{"compound": "Cs2KCoF6", "space_group": "No. 71", "method": "r²SCAN+U and HSE06", "ion-clamped dielectric constant": 2.30, "lattice contribution to the static dielectric constant": 4.62, "n": 1.52, "birefringence Δn": 0.009, "below-bandgap Fresnel reflectance": 0.042, "high-frequency polarizability α∞ [Å³ per formula unit]": 13.2}
{"compound": "BeZnSi2As4", "space_group": "No. 82", "system": "CB electrons", "method": "r²SCAN + spin-orbit coupling", "thermopower at 300 K for a doping level of 1e+18 cm⁻³ [uV/K]": -500, "thermopower at 300 K for a doping level of 1e+19 cm⁻³ [uV/K]": -305, "thermopower at 300 K for a doping level of 1e+20 cm⁻³ [uV/K]": -131, "thermopower at 300 K for a doping level of 1e+21 cm⁻³ [uV/K]": -39}